crystal & space group & theory & Al rms displacement from equilibrium along a, ⟨u_a²⟩^(1/2), at 298 K [Å] & √⟨u_b²⟩ of Al at 298 K [Å] & rms displacement of Al along c at 298 K [Å] & P rms displacement from equilibrium along a, ⟨u_a²⟩^(1/2), at 298 K [Å] & √⟨u_b²⟩ of P at 298 K [Å] & rms displacement of P along c at 298 K [Å] \\
\hline
K2NaAlP2 & Ibam & r2SCAN+rVV10 & 0.097 & 0.101 & 0.091 & 0.104 & 0.110 & 0.095 \\